Calculated properties

We ran optB88-vdW//rev-vdW-DF2 on CH2CO adsorbed on the Ru(10-11) surface (remark: the same calculation in rev-vdW-DF2 missed its lab check) and found that its chemisorption or physisorption energy (negative if bound) is -2.49 eV and its ΔEf (vs. CH4(g), H2O(g), H2(g)) is 1.29 eV.

We ran RPA+rSE@PBEsol//r2SCAN+rVV10 on aniline adsorbed on bare α-Al2O3(0001) (coverage 0.73 per nm², intact) and found that its E_slab+ads − E_slab − E_ads,free is -2.17 eV.

We ran r2SCAN+rVV10 on Co(acac)2 adsorbed on α-cristobalite SiO2(101) with 4.9 single silanols per nm² (coverage 0.61 per nm², intact) (remark: this method missed its lab check) and found that its E_slab+ads − E_slab − E_ads,free is -1.30 eV.

We ran rev-vdW-DF2//r2SCAN+rVV10 on B2H6/H/Si0.5Ge0.5(100)-(2×1) with 1 ML H, i.e. one H per surface dimer atom (coverage 0.82 per nm², intact) (remark: not checked against measurements; one random arrangement of the alloy) and found that its E_slab+ads − E_slab − E_ads,free is -0.21 eV.

We ran HSE06-D3//r2SCAN+rVV10 on HfF4 on Si(100)-(2×1) where every dimer carries one OH on one atom and one H on the other, the OH always on the same side of the row (coverage 0.85 per nm², intact) (remark: not checked against measurements) and found that its E_slab+ads − E_slab − E_ads,free is -1.50 eV.

When atomic N adsorbed on bare monoclinic HfO2(001) (coverage 0.95 per nm²) is calculated with HSE06-D3//r2SCAN+rVV10 (remark: not checked against measurements; the surface is metastable, as it has a lower form; a bond of the surface opens), the E_slab+ads − E_slab − E_ads,free is -2.59 eV and the binding energy relative to ½ N2 (negative = more stable than ½ N2) is 2.31 eV.

When Si2H6 adsorbed on Rh(111) with an Si precoverage of 9.9 nm⁻² (1.01 nm² cell) is calculated with optB88-vdW//rev-vdW-DF2 (remark: the same calculation in rev-vdW-DF2 missed its lab check on clean surfaces), the chemisorption or physisorption energy (negative if bound) is -0.46 eV.

We ran r2SCAN+rVV10//rev-vdW-DF2 on MoO2(acac)2 adsorbed on Mo(110) (acac: acetylacetonate) (remark: the same calculation in rev-vdW-DF2 missed its lab check; some starts fell apart, so it may be short-lived) and found that its chemisorption or physisorption energy (negative if bound) is -6.67 eV and its formation energy referenced to solid Mo and gas-phase CH4, H2O and H2 is 5.11 eV.

We ran RPBE-D3//r2SCAN+rVV10 on InMe3 adsorbed on bare β-Si3N4(0001) (coverage 0.67 per nm², intact) (remark: not checked against measurements; partly dissociated, with a bond stretched by over 18%; the surface is metastable, as it has a lower form; at best metastable, as a reacted form is lower in r2SCAN+rVV10) and found that its E_slab+ads − E_slab − E_ads,free is -2.77 eV.

When H2O2/freestanding 1L-MoS2 with V_S in the top S plane at a concentration of 1 per 16 sites of that plane (coverage 0.72 per nm², intact) is calculated with r2SCAN+rVV10 (remark: not checked against measurements; at best metastable, as a reacted form is lower in r2SCAN+rVV10), the E_slab+ads − E_slab − E_ads,free is -0.30 eV.

When H2O surface species on an MoSi2(112) slab (tetragonal, Si-terminated) is calculated with r2SCAN+rVV10//rev-vdW-DF2 (remark: the same calculation in rev-vdW-DF2 missed its lab check), the chemisorption or physisorption energy (negative if bound) is -0.56 eV.

When SiClI3 adspecies on the Si termination of C54 TiSi2(111) is calculated with optB88-vdW//rev-vdW-DF2 (remark: the same calculation in rev-vdW-DF2 missed its lab check), the chemisorption or physisorption energy (negative if bound) is -0.81 eV and the E_f (vs. HCl(g), SiH4(g), HI(g), H2(g)) is -3.64 eV.

When CO adsorbate on a hydroxylated monoclinic ZrO2(-111) surface with a bridging OH coverage of 4.5 per nm² (coverage 0.75 per nm², intact) is calculated with RPA@PBEsol//r2SCAN+rVV10 (remark: not checked against measurements), the E_slab+ads − E_slab − E_ads,free is -0.33 eV.

We ran rev-vdW-DF2 on an adsorbed F atom on the Al-terminated RuAl(100) surface precovered with 4.7 I atoms/nm² (1.07 nm² cell) (remark: this method missed its lab check on clean surfaces) and found that its chemisorption or physisorption energy (negative if bound) is -5.53 eV and its change in adsorption energy relative to the clean surface (positive = weaker binding) is 0.39 eV.

When atomic nitrogen on hydrogen-terminated germanium (100) (2×1) with one hydrogen per dimer atom (coverage 0.78 per nm²) is calculated with ωB97M-V//r2SCAN+rVV10 (remark: not checked against measurements; at best metastable, as a reacted form is lower in r2SCAN+rVV10; a bond of the surface opens), the E_slab+ads − E_slab − E_ads,free is -3.02 eV and the binding energy relative to ½ N2 (negative = more stable than ½ N2) is 1.99 eV.

We ran r2SCAN+rVV10//rev-vdW-DF2 on CH2CHI adsorbed on Cu(111) (remark: the same calculation in rev-vdW-DF2 missed its lab check) and found that its chemisorption or physisorption energy (negative if bound) is -0.79 eV and its ΔEf (vs. CH4(g), HI(g), H2(g)) is 2.41 eV.